DFT results

Calculations on solid Mg2(C8H11N2)2(tBu)2 (C8H11N2 has SMILES CC(C)N=Cc1ccc[n-]1) (molecular crystal, space group P-1, 1 formula unit per primitive cell) with rev-vdW-DF2 yield an average magnesium–nitrogen bond length of 2.170 Å, an average magnesium–carbon bond length of 2.143 Å, a mean bridged Mg-Mg distance of 2.985 Å, a minimum intermolecular H–H distance of 2.27 Å, a closest intermolecular C···H contact of 2.86 Å and a minimum intermolecular C–C distance of 3.45 Å.